{"compound": "FrRhF6", "space_group": "R-3", "method": "HISS", "calculated energy separation between the highest filled and lowest empty states [eV]": 2.945, "largest atomic spin magnetic moment [Bohr magnetons]": 1.298}
{"compound": "Cu2O (dicopper oxide)", "space_group": "Pn-3m", "system": "germanium substitutional on copper (GeCu), doped with 12.5% germanium", "method": "WC", "calculated energy separation between the highest filled and lowest empty states [eV]": 0.000}
{"compound": "Bi3Fe4LaO12", "space_group": "Pm", "system": "neutral bismuth vacancy (VBi) (site 2 of 3), 40-site supercell", "method": "DFT (r2SCAN)", "calculated energy separation between the highest filled and lowest empty states [eV]": 0.000}
{"compound": "BiIO2Ra", "space_group": "C2/c", "system": "nitrogen substitutional on oxygen (NO), 1/12 substitution", "method": "DFT (r2SCAN)", "calculated energy separation between the highest filled and lowest empty states [eV]": 1.135}
{"compound": "CeIrSb", "space_group": "Pnma", "system": "neutral cerium vacancy (VCe), 24-site supercell", "method": "MS1", "calculated energy separation between the highest filled and lowest empty states [eV]": 0.000}
{"compound": "cubic SrTiO3", "space_group": "Pm-3m", "system": "Ni substituting for Ti, 25% Ni", "method": "vdW-DF2", "calculated energy separation between the highest filled and lowest empty states [eV]": 0.472}
{"compound": "stannite CCdTS", "space_group": "I-42m", "method": "hybrid DFT (HSE06)", "calculated energy separation between the highest filled and lowest empty states [eV]": 1.189}
{"compound": "Al6C3N2", "space_group": "R-3m", "system": "iron substitutional on aluminum (FeAl) (next to 3 C), 1/24 substitution", "method": "DFT (PBEsol)", "remark": "doubtful: the moment doesn't fit the electron count, so bands are partly filled on this k-mesh", "calculated energy separation between the highest filled and lowest empty states [eV]": 0.000}
{"compound": "TlSe-type In0.5Ga0.5Te", "method": "DFT (PBEsol)", "calculated energy separation between the highest filled and lowest empty states [eV]": 0.000}
{"compound": "In5GaAs4Sb2", "space_group": "P3m1", "system": "Ge substituting for As (site 1 of 4), 1 in 12", "method": "DFT (LDA)", "calculated energy separation between the highest filled and lowest empty states [eV]": 0.000}
{"compound": "ordered In0.75Ga0.25Sb", "space_group": "P-4m2", "system": "neutral antimony interstitial (Sb_i), 32-site supercell", "method": "DFT (LDA)", "calculated energy separation between the highest filled and lowest empty states [eV]": 0.000}
{"compound": "Pb3O4 (lead tetroxide)", "space_group": "Pbam", "system": "tantalum substitutional on lead (TaPb) (site 1 of 2), 1/12 substitution", "method": "DFT (LDA)", "calculated energy separation between the highest filled and lowest empty states [eV]": 0.000}
{"compound": "Al3Ga5N4P4", "space_group": "Pm", "method": "DFT (r2SCAN)", "calculated energy separation between the highest filled and lowest empty states [eV]": 0.000}
{"compound": "F6Fr2NaTl", "space_group": "Fm-3m", "system": "oxygen substitutional on fluorine (OF), doped with 4.17% oxygen", "method": "hybrid DFT (HSE06)", "calculated energy separation between the highest filled and lowest empty states [eV]": 3.622, "total magnetic moment per cell [Bohr magnetons]": 1, "largest atomic spin magnetic moment [Bohr magnetons]": 0.769}
{"compound": "YScInN3", "space_group": "P4/nmm", "system": "neutral N vacancy (next to 1 In and 5 Y), 48-atom cell", "method": "hybrid DFT (HSE06)", "calculated energy separation between the highest filled and lowest empty states [eV]": 0.000}
{"compound": "RuSi2Ta2", "space_group": "C2/m", "method": "MS-PBEl", "calculated energy separation between the highest filled and lowest empty states [eV]": 0.000}
{"compound": "Cd3Zn4O7", "space_group": "Cm", "method": "DFT (LDA)", "calculated energy separation between the highest filled and lowest empty states [eV]": 0.000}
{"compound": "SeSn2Te2", "system": "2D sheet", "method": "hybrid DFT (HSE06)", "calculated energy separation between the highest filled and lowest empty states [eV]": 0.000}
{"compound": "MgS3Te3Zn5", "space_group": "P3m1", "system": "neutral zinc on the tellurium site (ZnTe) (site 3 of 3), 36-site supercell", "method": "DFT (PBEsol)", "remark": "doubtful: the moment doesn't fit the electron count, so bands are partly filled on this k-mesh", "calculated energy separation between the highest filled and lowest empty states [eV]": 0.000}
{"compound": "Ba2CuO7Si2", "space_group": "P-421m", "method": "B3LYP", "calculated energy separation between the highest filled and lowest empty states [eV]": 3.399, "largest atomic spin magnetic moment [Bohr magnetons]": 0.750}
{"compound": "Ge2Sb4SeTe7", "space_group": "Pm", "system": "lead substitutional on antimony (PbSb) (site 3 of 4), 1/8 substitution", "method": "DFT (LDA)", "calculated energy separation between the highest filled and lowest empty states [eV]": 0.000}
{"compound": "GaIn3Se3Te", "space_group": "Cm", "system": "sulfur substitutional on tellurium (STe) (next to 3 In), 1/6 substitution", "method": "DFT (LDA)", "calculated energy separation between the highest filled and lowest empty states [eV]": 0.110}
{"compound": "HgSeTe3Zn3", "space_group": "P3m1", "system": "antimony substitutional on tellurium (SbTe) (next to 1 Hg and 3 Zn), 1/12 substitution", "method": "DFT (PBEsol)", "calculated energy separation between the highest filled and lowest empty states [eV]": 0.000}
{"compound": "K2O4Rb2Rh", "space_group": "C2/m", "system": "platinum substitutional on rhodium (PtRh), 1/4 substitution", "method": "DFT (LDA)", "calculated energy separation between the highest filled and lowest empty states [eV]": 0.000}